Simulation summary

With r²SCAN+rVV10, we obtain for InNb3O9 (space group P2_1) a largest longitudinal-mode acousto-optic figure of merit of 26.51 10⁻¹⁵ s³/kg, a largest Brillouin scattering figure of merit n⁷p²/ρv of 963.2 10⁻⁹ m² s/kg, a pressure derivative of the average refractive index (dn/dP) of 4.53 10⁻³ per GPa and a max. stress optical coefficient (SOC) of 18.5 per TPa.
Calculations on wurtz-stannite Cu2MgSiS4 with r²SCAN+rVV10 yield a largest longitudinal-mode acousto-optic figure of merit of 3.45 10⁻¹⁵ s³/kg, a largest Brillouin scattering figure of merit n⁷p²/ρv of 334.6 10⁻⁹ m² s/kg, a pressure derivative of the average refractive index (dn/dP) of 4.45 10⁻³ per GPa and a max. stress optical coefficient (SOC) of 18.2 per TPa.
With r²SCAN+rVV10, we obtain for NaCl-type potassium bromide a largest longitudinal-mode acousto-optic figure of merit of 8.95 10⁻¹⁵ s³/kg, a largest Brillouin scattering figure of merit n⁷p²/ρv of 129.2 10⁻⁹ m² s/kg, a pressure derivative of the average refractive index (dn/dP) of 20.66 10⁻³ per GPa and a max. stress optical coefficient (SOC) of 9.50 per TPa.
With r²SCAN+rVV10, we obtain for zincblende beryllium telluride a largest longitudinal-mode acousto-optic figure of merit of 4.76 10⁻¹⁵ s³/kg, a largest Brillouin scattering figure of merit n⁷p²/ρv of 253.5 10⁻⁹ m² s/kg, a pressure derivative of the average refractive index (dn/dP) of 5.83 10⁻³ per GPa and a max. stress optical coefficient (SOC) of 18.5 per TPa.
With r²SCAN+rVV10, we obtain for yttrium tantalate (YTaO4) (space group I4_1/amd) a largest longitudinal-mode acousto-optic figure of merit of 1.74 10⁻¹⁵ s³/kg, a largest Brillouin scattering figure of merit n⁷p²/ρv of 94.0 10⁻⁹ m² s/kg, a pressure derivative of the average refractive index (dn/dP) of 2.21 10⁻³ per GPa and a max. stress optical coefficient (SOC) of 14.92 per TPa.
With r²SCAN+rVV10, we obtain for MgZn2Te3 (space group Cc) a largest longitudinal-mode acousto-optic figure of merit of 4.68 10⁻¹⁵ s³/kg, a largest Brillouin scattering figure of merit n⁷p²/ρv of 31.1 10⁻⁹ m² s/kg, a pressure derivative of the average refractive index (dn/dP) of -1.01 10⁻³ per GPa and a max. stress optical coefficient (SOC) of 31.7 per TPa.
With r²SCAN+rVV10, we obtain for GaAsF6 (space group R-3) a largest longitudinal-mode acousto-optic figure of merit of 24.22 10⁻¹⁵ s³/kg, a largest Brillouin scattering figure of merit n⁷p²/ρv of 235.9 10⁻⁹ m² s/kg, a pressure derivative of the average refractive index (dn/dP) of 21.25 10⁻³ per GPa and a max. stress optical coefficient (SOC) of 24.8 per TPa.
With r²SCAN, we obtain for Ra10(PO4)6S (space group P-3) a largest longitudinal-mode acousto-optic figure of merit of 2.52 10⁻¹⁵ s³/kg, a largest Brillouin scattering figure of merit n⁷p²/ρv of 55.8 10⁻⁹ m² s/kg, a pressure derivative of the average refractive index (dn/dP) of 6.42 10⁻³ per GPa and a max. stress optical coefficient (SOC) of 2.93 per TPa.
With r²SCAN, we obtain for hexagonal cadmium sulfide a largest longitudinal-mode acousto-optic figure of merit of 6.24 10⁻¹⁵ s³/kg, a largest Brillouin scattering figure of merit n⁷p²/ρv of 20.7 10⁻⁹ m² s/kg, a pressure derivative of the average refractive index (dn/dP) of -2.29 10⁻³ per GPa and a max. stress optical coefficient (SOC) of 27.09 per TPa.
With r²SCAN+rVV10, we obtain for BiZn2O2(PO4) (space group Pnma) a largest longitudinal-mode acousto-optic figure of merit of 1.78 10⁻¹⁵ s³/kg, a largest Brillouin scattering figure of merit n⁷p²/ρv of 78.0 10⁻⁹ m² s/kg, a pressure derivative of the average refractive index (dn/dP) of 2.26 10⁻³ per GPa and a max. stress optical coefficient (SOC) of 4.94 per TPa.
With r²SCAN+rVV10, we obtain for Ga2Ge2O7 (space group C2/c) a largest longitudinal-mode acousto-optic figure of merit of 1.66 10⁻¹⁵ s³/kg, a largest Brillouin scattering figure of merit n⁷p²/ρv of 48.6 10⁻⁹ m² s/kg, a pressure derivative of the average refractive index (dn/dP) of 2.14 10⁻³ per GPa and a max. stress optical coefficient (SOC) of 5.60 per TPa.
With r²SCAN+rVV10, we obtain for MgCd7Te8 (space group F-43m) a largest longitudinal-mode acousto-optic figure of merit of 16.60 10⁻¹⁵ s³/kg, a largest Brillouin scattering figure of merit n⁷p²/ρv of 12.9 10⁻⁹ m² s/kg, a pressure derivative of the average refractive index (dn/dP) of -6.24 10⁻³ per GPa and a max. stress optical coefficient (SOC) of 50.27 per TPa.
Calculations on tetragonal hafnium oxide with r²SCAN yield a largest longitudinal-mode acousto-optic figure of merit of 1.32 10⁻¹⁵ s³/kg, a largest Brillouin scattering figure of merit n⁷p²/ρv of 67.8 10⁻⁹ m² s/kg, a pressure derivative of the average refractive index (dn/dP) of 1.23 10⁻³ per GPa and a max. stress optical coefficient (SOC) of 4.12 per TPa.
Calculations on NbSb3O7 (space group P-1) with r²SCAN+rVV10 yield a largest longitudinal-mode acousto-optic figure of merit of 65.70 10⁻¹⁵ s³/kg, a largest Brillouin scattering figure of merit n⁷p²/ρv of 918.5 10⁻⁹ m² s/kg, a pressure derivative of the average refractive index (dn/dP) of 29.79 10⁻³ per GPa and a max. stress optical coefficient (SOC) of 27.74 per TPa.
With r²SCAN+rVV10, we obtain for barium azide (Ba(N3)2) (space group P2_1/m) a largest longitudinal-mode acousto-optic figure of merit of 35.02 10⁻¹⁵ s³/kg, a largest Brillouin scattering figure of merit n⁷p²/ρv of 1298 10⁻⁹ m² s/kg and a pressure derivative of the average refractive index (dn/dP) of 14.35 10⁻³ per GPa.
Calculations on Li3PS4 (space group Pmn21) with r²SCAN+rVV10 yield a largest longitudinal-mode acousto-optic figure of merit of 8.15 10⁻¹⁵ s³/kg, a largest Brillouin scattering figure of merit n⁷p²/ρv of 367 10⁻⁹ m² s/kg, a pressure derivative of the average refractive index (dn/dP) of 17.48 10⁻³ per GPa and a max. stress optical coefficient (SOC) of 7.10 per TPa.
Calculations on KLiS (space group P6_3/mmc) with r²SCAN+rVV10 yield a largest longitudinal-mode acousto-optic figure of merit of 1.46 10⁻¹⁵ s³/kg, a largest Brillouin scattering figure of merit n⁷p²/ρv of 55.1 10⁻⁹ m² s/kg, a pressure derivative of the average refractive index (dn/dP) of 6.30 10⁻³ per GPa and a max. stress optical coefficient (SOC) of 4.70 per TPa.
Calculations on TaVO5 (space group P2_12_12_1) with r²SCAN+rVV10 yield a largest longitudinal-mode acousto-optic figure of merit of 7.10 10⁻¹⁵ s³/kg, a largest Brillouin scattering figure of merit n⁷p²/ρv of 285 10⁻⁹ m² s/kg, a pressure derivative of the average refractive index (dn/dP) of 9.73 10⁻³ per GPa and a max. stress optical coefficient (SOC) of 13.26 per TPa.
Calculations on Hg3GeO4 (space group P1) with r²SCAN+rVV10 yield a largest longitudinal-mode acousto-optic figure of merit of 334.72 10⁻¹⁵ s³/kg, a largest Brillouin scattering figure of merit n⁷p²/ρv of 1902.1 10⁻⁹ m² s/kg and a pressure derivative of the average refractive index (dn/dP) of 58.19 10⁻³ per GPa.
With r²SCAN+rVV10, we obtain for LiBiSnTe3 (space group P3m1) a largest longitudinal-mode acousto-optic figure of merit of 1460.8 10⁻¹⁵ s³/kg, a largest Brillouin scattering figure of merit n⁷p²/ρv of 53627.8 10⁻⁹ m² s/kg, a pressure derivative of the average refractive index (dn/dP) of 137.83 10⁻³ per GPa and a max. stress optical coefficient (SOC) of 127.92 per TPa.
With r²SCAN+rVV10, we obtain for CsCuZrS3 (space group Cmcm) a largest longitudinal-mode acousto-optic figure of merit of 24.21 10⁻¹⁵ s³/kg, a largest Brillouin scattering figure of merit n⁷p²/ρv of 1255 10⁻⁹ m² s/kg, a pressure derivative of the average refractive index (dn/dP) of 22.20 10⁻³ per GPa and a max. stress optical coefficient (SOC) of 16.77 per TPa.
Calculations on cadmium silicon phosphide (CdSiP2) (space group I-42d) with r²SCAN+rVV10 yield a largest longitudinal-mode acousto-optic figure of merit of 16.69 10⁻¹⁵ s³/kg, a largest Brillouin scattering figure of merit n⁷p²/ρv of 158 10⁻⁹ m² s/kg, a pressure derivative of the average refractive index (dn/dP) of -3.42 10⁻³ per GPa and a max. stress optical coefficient (SOC) of 39.06 per TPa.
With r²SCAN+rVV10, we obtain for Be2Ge2As3P (space group C2) a largest longitudinal-mode acousto-optic figure of merit of 18.03 10⁻¹⁵ s³/kg, a largest Brillouin scattering figure of merit n⁷p²/ρv of 143 10⁻⁹ m² s/kg, a pressure derivative of the average refractive index (dn/dP) of -7.94 10⁻³ per GPa and a max. stress optical coefficient (SOC) of 17.1 per TPa.
With r²SCAN+rVV10, we obtain for Dy2(CN2)3 (space group C2/m) a largest longitudinal-mode acousto-optic figure of merit of 6.82 10⁻¹⁵ s³/kg, a largest Brillouin scattering figure of merit n⁷p²/ρv of 463 10⁻⁹ m² s/kg, a pressure derivative of the average refractive index (dn/dP) of 5.32 10⁻³ per GPa and a max. stress optical coefficient (SOC) of 13.9 per TPa.